Simulation summary

Within r²SCAN+rVV10, Sr₈AuP₅ (strontium gold phosphide) (space group #82) is found to have a ⟨V_Bader⟩(Sr) of 20.0 Å3, a ⟨V_Bader⟩(Au) of 39.3 Å3 and a ⟨V_Bader⟩(P) of 39.6 Å3. AgPdTe (silver palladium telluride) (space group #216) was studied in DFT-r2SCAN, where its ⟨V_Bader⟩(Ag) equals 19.3 Å3, its ⟨V_Bader⟩(Pd) equals 18.0 Å3 and its ⟨V_Bader⟩(Te) equals 27.4 Å3. Ca2PdAuN (space group P4/mmm) was studied in DFT-r2SCAN, where its ⟨V_Bader⟩(Ca) equals 13.1 Å3, its ⟨V_Bader⟩(Pd) equals 22.2 Å3, its ⟨V_Bader⟩(Au) equals 33.6 Å3 and its ⟨V_Bader⟩(N) equals 13.3 Å3. Within DFT-r2SCAN, Li₄MgGe₂S₇ (space group #9) is found to have a ⟨V_Bader⟩(Li) of 3.7 Å3, a ⟨V_Bader⟩(Mg) of 6.5 Å3, a ⟨V_Bader⟩(Ge) of 12.9 Å3 and a ⟨V_Bader⟩(S) of 34.5 Å3. Zn(IO₃)₂ (space group #4) was studied in DFT-r2SCAN, where its ⟨V_Bader⟩(Zn) equals 8.8 Å3, its ⟨V_Bader⟩(I) equals 16.5 Å3 and its ⟨V_Bader⟩(O) equals 15.3 Å3. RbCeZn₂Br₈ (rubidium cerium zinc bromide) (space group #148) was studied in r²SCAN+U, where its ⟨V_Bader⟩(Rb) equals 33.5 Å3, its ⟨V_Bader⟩(Ce) equals 21.3 Å3, its ⟨V_Bader⟩(Zn) equals 13.9 Å3 and its ⟨V_Bader⟩(Br) equals 40.3 Å3. Within DFT-r2SCAN, chalcopyrite ZnSiN₂ is found to have a ⟨V_Bader⟩(Zn) of 10.1 Å3, a ⟨V_Bader⟩(Si) of 3.2 Å3 and a ⟨V_Bader⟩(N) of 13.8 Å3. Within DFT-r2SCAN, intermetallic AgIn₂Ga₂ (space group #127) is found to have a ⟨V_Bader⟩(Ag) of 22.1 Å3, a ⟨V_Bader⟩(In) of 23.6 Å3 and a ⟨V_Bader⟩(Ga) of 18.8 Å3. FeSb2 (space group Pnnm) was studied in DFT-r2SCAN, where its ⟨V_Bader⟩(Fe) equals 13.3 Å3 and its ⟨V_Bader⟩(Sb) equals 25.0 Å3. Sc₁₁Nb₃O₂₄ (scandium niobium oxide) (space group #1) was studied in DFT-r2SCAN, where its ⟨V_Bader⟩(Sc) equals 8.4 Å3, its ⟨V_Bader⟩(Nb) equals 9.0 Å3 and its ⟨V_Bader⟩(O) equals 13.0 Å3. Cs2ZnPdF6 (space group Fm-3m) was studied in DFT-r2SCAN, where its ⟨V_Bader⟩(Cs) equals 28.5 Å3, its ⟨V_Bader⟩(Zn) equals 8.7 Å3, its ⟨V_Bader⟩(Pd) equals 14.7 Å3 and its ⟨V_Bader⟩(F) equals 13.1 Å3. Within DFT-r2SCAN, intermetallic Ni₂RhZn₆ (space group #164) is found to have a ⟨V_Bader⟩(Ni) of 12.8 Å3, a ⟨V_Bader⟩(Rh) of 16.6 Å3 and a ⟨V_Bader⟩(Zn) of 12.1 Å3. CsRbY₂S₄ (cesium rubidium yttrium sulfide) (space group #187) was studied in r²SCAN+rVV10, where its ⟨V_Bader⟩(Cs) equals 34.7 Å3, its ⟨V_Bader⟩(Rb) equals 27.3 Å3, its ⟨V_Bader⟩(Y) equals 14.6 Å3 and its ⟨V_Bader⟩(S) equals 32.7 Å3. Within r²SCAN+rVV10, C₁₆H₁₇NO (space group #7) is found to have a ⟨V_Bader⟩(C) of 10.2 Å3, a ⟨V_Bader⟩(H) of 6.3 Å3, a ⟨V_Bader⟩(O) of 16.5 Å3 and a ⟨V_Bader⟩(N) of 13.0 Å3. intermetallic Sc₂Pd₃Zn (space group #164) was studied in DFT-r2SCAN, where its ⟨V_Bader⟩(Sc) equals 10.3 Å3, its ⟨V_Bader⟩(Pd) equals 21.5 Å3 and its ⟨V_Bader⟩(Zn) equals 13.8 Å3. Within r²SCAN+rVV10, Ba₂CdThTe₅ (barium cadmium thorium telluride) (space group #36) is found to have a ⟨V_Bader⟩(Ba) of 28.9 Å3, a ⟨V_Bader⟩(Cd) of 23.2 Å3, a ⟨V_Bader⟩(Th) of 24.1 Å3 and a ⟨V_Bader⟩(Te) of 45.2 Å3. CaPd2Zn10 (space group Fmmm) was studied in DFT-r2SCAN, where its ⟨V_Bader⟩(Ca) equals 13.6 Å3, its ⟨V_Bader⟩(Pd) equals 18.4 Å3 and its ⟨V_Bader⟩(Zn) equals 15.4 Å3. SnV₂(PO₄)₃ (space group #5) was studied in r²SCAN+U, where its ⟨V_Bader⟩(Sn) equals 23.9 Å3, its ⟨V_Bader⟩(V) equals 7.4 Å3, its ⟨V_Bader⟩(P) equals 2.8 Å3 and its ⟨V_Bader⟩(O) equals 15.5 Å3. breithauptite (NiSb) was studied in DFT-r2SCAN, where its ⟨V_Bader⟩(Ni) equals 12.8 Å3 and its ⟨V_Bader⟩(Sb) equals 21.5 Å3. Sc3PdPt2Ga3 (space group P-62m) was studied in DFT-r2SCAN, where its ⟨V_Bader⟩(Sc) equals 10.6 Å3, its ⟨V_Bader⟩(Pd) equals 20.8 Å3, its ⟨V_Bader⟩(Pt) equals 25.6 Å3 and its ⟨V_Bader⟩(Ga) equals 16.9 Å3. BaSr2Fe2O6 (space group I4/mmm) was studied in r²SCAN+U, where its ⟨V_Bader⟩(Ba) equals 22.7 Å3, its ⟨V_Bader⟩(Sr) equals 16.6 Å3, its ⟨V_Bader⟩(Fe) equals 9.1 Å3 and its ⟨V_Bader⟩(O) equals 14.3 Å3. BaAg2Bi2O6 (space group C2/m) was studied in DFT-r2SCAN, where its ⟨V_Bader⟩(Ag) equals 30.0 Å3, its ⟨V_Bader⟩(Ba) equals 26.0 Å3, its ⟨V_Bader⟩(Bi) equals 16.4 Å3 and its ⟨V_Bader⟩(O) equals 16.3 Å3. intermetallic YCo₂Zn₅ (space group #71) was studied in DFT-r2SCAN, where its ⟨V_Bader⟩(Y) equals 16.3 Å3, its ⟨V_Bader⟩(Co) equals 15.7 Å3 and its ⟨V_Bader⟩(Zn) equals 15.6 Å3. Ba₇Ir(BO₃)₆ (space group #148) was studied in DFT-r2SCAN, where its ⟨V_Bader⟩(Ba) equals 24.0 Å3, its ⟨V_Bader⟩(Ir) equals 12.9 Å3, its ⟨V_Bader⟩(B) equals 1.7 Å3 and its ⟨V_Bader⟩(O) equals 15.5 Å3. Within r²SCAN+rVV10, SiI₃ (space group #148) is found to have a ⟨V_Bader⟩(Si) of 12.2 Å3 and a ⟨V_Bader⟩(I) of 50.1 Å3. Within DFT-r2SCAN, intermetallic MgPd₂Ga₂ (space group #127) is found to have a ⟨V_Bader⟩(Mg) of 6.6 Å3, a ⟨V_Bader⟩(Pd) of 20.9 Å3 and a ⟨V_Bader⟩(Ga) of 15.4 Å3. SrLu₂S₄ (strontium lutetium sulfide) (space group #62) was studied in DFT-r2SCAN, where its ⟨V_Bader⟩(Sr) equals 18.6 Å3, its ⟨V_Bader⟩(Lu) equals 13.8 Å3 and its ⟨V_Bader⟩(S) equals 29.5 Å3. TlAgYCl₅ (thallium silver yttrium chloride) (space group #15) was studied in r²SCAN+rVV10, where its ⟨V_Bader⟩(Tl) equals 30.7 Å3, its ⟨V_Bader⟩(Ag) equals 22.5 Å3, its ⟨V_Bader⟩(Y) equals 13.9 Å3 and its ⟨V_Bader⟩(Cl) equals 31.3 Å3. Within r²SCAN+U, Li4Mn3V(PO4)4 (space group Pm) is found to have a ⟨V_Bader⟩(Li) of 3.1 Å3, a ⟨V_Bader⟩(Mn) of 10.4 Å3, a ⟨V_Bader⟩(V) of 10.9 Å3, a ⟨V_Bader⟩(P) of 2.8 Å3 and a ⟨V_Bader⟩(O) of 14.6 Å3. Co₅MnS₈ (cobalt manganese sulfide) (space group #216) was studied in DFT-r2SCAN, where its ⟨V_Bader⟩(Co) equals 9.9 Å3, its ⟨V_Bader⟩(Mn) equals 13.0 Å3 and its ⟨V_Bader⟩(S) equals 19.4 Å3. Within DFT-r2SCAN, Hf₅TaN₆ (hafnium tantalum nitride) (space group #12) is found to have a ⟨V_Bader⟩(Hf) of 10.8 Å3, a ⟨V_Bader⟩(Ta) of 12.6 Å3 and a ⟨V_Bader⟩(N) of 11.7 Å3. intermetallic Ti₂Nb₆Mo (space group #2) was studied in DFT-r2SCAN, where its ⟨V_Bader⟩(Ti) equals 12.9 Å3, its ⟨V_Bader⟩(Nb) equals 18.8 Å3 and its ⟨V_Bader⟩(Mo) equals 18.9 Å3.